DFT results

Task: estimate the hybrid DFT (HSE06) result for orthorhombic Al1 Rb1 S2(1 1 0) (Ama2) (7.8 Å thick film).
Answer: ionization energy 6.0 eV

Task: estimate the r2SCAN+D3(BJ) result for the (1 1 0) surface plane of tetragonal ZnCN2 (zinc cyanamide) (I-42d) (12.4 Å thick film).
Answer: ionization energy 6.3 eV

Q: What does DFT (r2SCAN) give for a 2D sheet of triclinic CoSb2F12 (cobalt(II) hexafluoroantimonate) (P-1) (N = 2 layers)?
A: The ionization energy is 8.4 eV.

Task: estimate the rev-vdW-DF2 result for a 2D sheet of monoclinic ordered As2S1.5Te1.5 (Cm) (1 layer thick) (remark: doubtful).
Answer: ionization energy 6.2 eV

Q: What does hybrid DFT (HSE06) give for a thin film exposing the (010) face of As2 Ga3 P1 (~10 Å thick ({10-10} of the parent hexagonal lattice), outermost As replaced by Sb)?
A: The ionization energy is 4.3 eV.

Task: estimate the HSE12s result for tetragonal ordered In0.4Ga0.4Al0.2Sb(1 0 0) (I-4m2) (4.4 Å thick film).
Answer: ionization energy 5.2 eV

Task: estimate the DFT (r2SCAN) result for monoclinic Bi1 Cl6 Cu1 Tl1(1 0 0) (C2) (3.5 Å thick film).
Answer: ionization energy 6.8 eV

Q: What does DFT (LDA) give for cubic Cl6 Hg1 Mn1 Rb2(1 0 0) (Fm-3m) (7.2 Å thick film) (remark: not the ground state; doubtful: the run may have ended in a false, metastable or unconverged electronic or spin state)?
A: The ionization energy is 6.1 eV.